DFT results

O-doped Σ3 (111)[1-10] symmetric tilt grain boundary of fcc Ir, most stable interstitial site, one solute atom per 0.77 nm² / r2SCAN (remark: this method missed its lab check) / E_seg vs. substitutional solute in bulk Ir (E_seg < 0: segregation favored): 0.17 eV
GeCl2(CO) → GeCl2 + CO (gas phase) / CCSD(T)//ωB97X-D3(BJ) (remark: not checked against measurements) / bond dissociation energy at 0 K: 0.10 eV
CaF2 [Fm-3m, cubic], fluorite-type structure, in shear on (001) along [110], other stresses relaxed / RPBE (remark: not checked against measurements; in r2SCAN an instability sets in before the peak) / engineering shear strain at peak shear stress: 19.6 %
wurtzite ZnO [P63mc], Mn on Zn's site, charge +2, spin 3/2, about Cs symmetry, nucleus: Zn with 4 O at 1.93 to 2.04 Å, 3.33 Å from the atom with the most spin, mean of 2 alike / PBEsol on HSE06 geometries / zinc-67 nuclear quadrupole coupling constant (NQCC): 17.2 MHz / ∫(ρ↑ − ρ↓) dV over the atom's Voronoi cell: 0.013 electrons
CH3CH2C* → CH3CHC* + H* on Si-terminated TiSi(210) (b < c < a) / optB88-vdW//rev-vdW-DF2 (remark: the same calculation in rev-vdW-DF2 missed its lab check) / forward barrier E_a,fwd, referenced to the adsorbed reactant: 0.59 eV
W_4 adsorbed on pristine β-Si3N4(0001), unreacted with the surface / HSE06+D3(BJ)//r2SCAN+rVV10 (remark: the same calculation in r2SCAN+rVV10 missed its lab check; the surface is metastable, as it has a lower form; the flat form isn't level) / energy of the heaped or upright form less the flat-lying form: -0.60 eV
gas-phase dissociative electron attachment e⁻ + ZnMe(NEt2) → Zn(NEt2)⁻ + CH3 / PBE0-D3(BJ)//ωB97X-D3(BJ) (remark: not checked against measurements) / E_th (thermochemical, 0 K): 1.92 eV
elementary step MoO2Cl* → MoOCl* + O* on O-covered Mo(110) with 8.0 preadsorbed O atoms per nm², 1.12 nm² cell / harmonic transition-state theory on RPBE//rev-vdW-DF2 (remark: the barrier may be too high, as the path starts above the reactants' lowest state; the saddle has no imaginary mode on a rigid slab; the layer rearranges into a higher form than its reference, and a lower one may exist) / log10 of the reverse rate coefficient in s⁻¹ per surface site at 300 °C, for unit coverages of the reacting species: 5.1
amorphous In-Zn-O with In:Zn = 5:1, O atom (bonded to 4 In; 3.32 Å from the defect) at an O vacancy (charge 0; the missing O was bonded to 4 In; nearest metals In at 2.0 Å, In at 2.1 Å, In at 2.3 Å, In at 2.4 Å and In at 3.5 Å) / LAK on r2SCAN geometries (remark: such values missed their lab check; a learned potential made the glass; it may ionize in a larger cell) / ¹⁷O NMR quadrupolar coupling parameter C_Q: 2.67 MHz
perovskite CaTiO3, (001) film at -3% biaxial strain, space group Pm, pseudocubic axes a ≤ b / PBEsol (remark: the same calculation in PBEsol on the r2SCAN+rVV10 structure missed its lab check) / electronic dielectric constant along a: 6.10 / bb component of the electronic dielectric tensor: 6.09 / optical permittivity ε_∞ along c: 5.52
O interstitial in amorphous In-Ga-Zn-O (In:Ga:Zn = 3:1:2), mean over sites / DD-PBE0 (remark: a learned potential made the glass; not checked against measurements, and a related check on crystals missed) / transition level ε(0/-2) measured down from the CBM: 1.05 eV / transition level ε(0/-2) measured from the VBM: 1.93 eV
beta-Ga2O3, interstitial gold atom (Au_i), in the lowest form on its migration path / PBEsol (remark: not checked against measurements) / minimum eigenvalue of the elastic dipole tensor P(q = +1), electron chemical potential at the VBM (positive for a defect that expands the host): 14.6 eV / intermediate principal value of the elastic dipole tensor (positive = expansive) for charge state +1, Fermi level at the VBM: 20.4 eV / largest principal value of the elastic dipole tensor in charge state +1 with the Fermi level at the VBM (positive for lattice expansion): 23.6 eV
Hf [P63/mmc, hexagonal], Cd substituting for Hf at the I2 intrinsic stacking fault on (0001) / r2SCAN (remark: this method missed its lab check) / change in fault energy per 1% of sites, estimated for a dilute random solid solution: -20.9 mJ/m²
Ir3Sn7 [Im-3m], r2SCAN structure / LAK (remark: its Fermi surface is small, so slight doping could change this greatly) / ballistic conductance per unit area across the (001) plane: 0.0150 ×10¹⁵ S/m² / ballistic conductance per unit area across the (110) plane: 0.0147 ×10¹⁵ S/m² / ballistic conductance per unit area across the (111) plane: 0.0147 ×10¹⁵ S/m²
the gas-phase dissociative ionization e⁻ + BeF → Be⁺ + F + 2 e⁻ / r2SCAN-D4//ωB97X-D3(BJ) (remark: not checked against measurements) / E_th (thermochemical, 0 K): 14.90 eV
the aqueous conversion of [RuF(OH)3(H2O)2] (octahedral, triplet) to [RuF(OH)3(H2O)] (trigonal bipyramidal, singlet), balanced by liquid water / ωB97M-V/SMD//B3LYP-D4 with no outer waters (remark: not checked against measurements) / change in standard Gibbs free energy at 25 °C: 2.2 kJ mol⁻¹
pristine (0001) facet of Co, ordered monolayer of the phosphonic acid C4H11O3P (R-PO(OH)2 → RPO3* + H2, R = butyl), 4.76 molecules per nm², 1 per cell / BEEF-vdW on rev-vdW-DF2 geometries (remark: not checked against measurements; uncertain by about 0.2 μB) / adsorption-induced change in the spin magnetic moment of the ferromagnetic slab: 0.6 μB per molecule
amorphous 2:3:1 indium-gallium-zinc oxide, In atom (bonded to 5 O and 1 H; to 5 O without the defect; 2.16 Å from the defect) at interstitial H (charge -1; as H on metal; nearest metals Ga at 1.6 Å, In at 2.2 Å, Ga at 3.0 Å, Zn at 3.0 Å and Ga at 3.3 Å) / r2SCAN (remark: such values missed their lab check, which had only other elements; a learned potential made the glass; usually not the lowest form at this charge; includes a lasting rearrangement of the glass) / C_Q (e²qQ/h) of ¹¹⁵In: 192 MHz / quadrupolar asymmetry parameter η_Q: 0.72
otherwise H-covered Si(001)-2×1, with one C atom in the nearest like top site that isn't bonded to the site, reaction Cl* + H* → HCl(g) (recombinative desorption) at the two atoms of one dimer (Si-Cl and Si-H), 2.36 nm² cell / RPBE//r2SCAN+rVV10 (remark: not checked against measurements) / energy of reaction to the separated products: 2.50 eV / energy of reaction to the adsorbed products (desorption not included): 2.46 eV / desorption energy of the gaseous product: 0.04 eV
gaseous B(SH)2, name: bis(sulfanyl)boron / ωB97M-V//ωB97X-D3(BJ) / B 2p AO contribution to the ionized MO (vertical ionization): 45 % / B 2s AO contribution to the ionized MO (vertical ionization): 20 % / S 3p AO contribution to the ionized MO (vertical ionization): 17 % / proportion of the orbital vacated on vertical ionisation lying outside the occupied shells of the free atoms: 12 % / root-mean-square (RMS) radius of the orbital from which the electron is removed in vertical ionization: 1.7 angstrom
the gas-phase dissociative ionization e⁻ + SOI2 → SI2 + O⁺ + 2 e⁻ / B2GP-PLYP-D3(BJ)//ωB97X-D3(BJ) (remark: not checked against measurements) / E_th (thermochemical, 0 K): 17.48 eV
the sublimation W4Cl16S4(s) → W4Cl16S4(g), molecular crystal, space group P21/c, 2 formula units per primitive cell / PBE0-D4//rev-vdW-DF2 (remark: the same calculation in rev-vdW-DF2 missed its lab check on differences between like compounds) / electronic sublimation energy (no vibrational corrections): 268.7 kJ mol⁻¹ / enthalpy change on sublimation at 298 K: 263.3 kJ mol⁻¹ / change in D4 dispersion energy on sublimation (static, gas minus crystal): 308.4 kJ mol⁻¹
gaseous Rh(MeCp)(C4H6), name: (butadiene)(methylcyclopentadienyl)rhodium / ωB97X-D3(BJ) / vibrational zero-point energy: 5.508 eV
ZrVP [Pnma, orthorhombic], r2SCAN structure, axes b < a < c / HSE06 + Boltzmann transport with a constant mean free path (remark: the same calculation in r2SCAN missed its lab check; the mean Hall coefficient's sign depends on the scattering that is assumed) / low-field ordinary Hall constant at 295 K for a field applied along the a direction (positive if hole-like): 3.95 ×10⁻¹⁰ m³/C / normal Hall coefficient at 295 K (low field along b, negative for n-type conduction): 3.25 ×10⁻¹⁰ m³/C / low-field ordinary Hall coeff. (295 K, B ∥ c, n-type negative): -4.75 ×10⁻¹⁰ m³/C / orientationally averaged weak-field ordinary Hall coefficient at 295 K: 0.816 ×10⁻¹⁰ m³/C